near-interfacial H_i defect in an a-Al2O3/a-InGa3Zn2O8 stack, 1.9 Å into the amorphous Al2O3 from interface 1, bonded to 1 O at charge +1, bonded to 1 Ga at charge -1 by DFT (r2SCAN) (remark: one site in one model; one charge is only metastable; the H stays a proton, with its electrons on the stack's own atoms; its depth differs with its charge; the same calculation in HSE06 missed its lab check) → 0/-1 CTL referenced to the VBM of amorphous InGa3Zn2O8 2.26 eV
oxygen vacancy near the a-HfO2/a-InGa3Zn2O8 interface, 1.0 Å into the amorphous HfO2 from interface 1, at a site bonded to 3 Hf by TASK (remark: one site in one model; one charge is only metastable; the same calculation in HSE06 missed its lab check) → +1/0 CTL referenced to the VBM of amorphous InGa3Zn2O8 3.48 eV